amorphous In-Zn oxide (In:Zn = 1:2), Zn atom (bonded to 6 O; to 4 O without the defect; 3.80 Å from the defect) at interstitial H (charge -1; as a hydroxyl; nearest metals Zn at 2.3 Å, In at 2.4 Å, Zn at 2.5 Å, Zn at 2.6 Å and In at 3.1 Å) by HSE06 on r2SCAN geometries (remark: such values missed their lab check; a learned potential made the glass; it may ionize in a larger cell; metals trap two of the electrons, and in HSE06 such forms are almost never as stable as charge +1; includes a lasting rearrangement of the glass) => zinc-67 quadrupolar coupling C_Q -16.0 MHz